Simulation summary

DFT-r2SCAN predicts that tetragonal Sc4Ir3Ga [No. 123] has a magnitude of C_Q(Ga) of 0.454 MHz and a highest NQR transition frequency for Ga of 0.227 MHz.
DFT-r2SCAN predicts that cubic Sc6Os7Al16 [No. 225] has an intraband plasma frequency of 2.57 eV, a Fermi-surface rms average of v_F of 3.17 ×10⁵ m/s and a ρ_0λ product of 26.0 ×10⁻¹⁶ Ω m².
r2SCAN+rVV10 predicts that triclinic C15H10ClNO [No. 2] has a number of 2p electrons per carbon atom in filled states of 2.8, a barycentre of the filled part of the C 2p band referenced to the valence band edge E_v of -4.65 eV, a number of 1s electrons per hydrogen atom in filled states of 0.7, a barycentre of the filled part of the H 1s band referenced to the valence band edge E_v of -5.73 eV, a number of 2p electrons per oxygen atom in filled states of 4.0 and a barycentre of the filled part of the O 2p band referenced to the valence band edge E_v of -5.32 eV.
r2SCAN+U+rVV10 predicts that trigonal TlCrGe2Br8 [No. 147] has an in-plane (ab) hole effective mass of 2.0 m₀ and a hole effective mass along the c axis of 8.5 m₀.